Computed values

formula & symmetry & case & functional & volume [Å³/atom] \\
\hline
ordered SnSSe$_{0.5}$Te$_{0.5}$ & P3m1 & -1% biaxial strain in the (0001) plane & DFT (LDA) & 24.6 \\
Bi$_{2}$OsFeI$_{2}$ & P2/m & +1.5% biaxial strain in the (100) plane & DFT (PBEsol) & 24.2 \\